{"formula": "Al2InB3Sb3As3", "sg": "Cm, No. 8", "xc": "WC", "remark": "doubtful: it includes the strain energy of another functional's geometry", "ΔH_mix relative to Al2InB3Sb6 (Cm) and Al2InB3As6 (Cm) [meV per atom]": 78.35}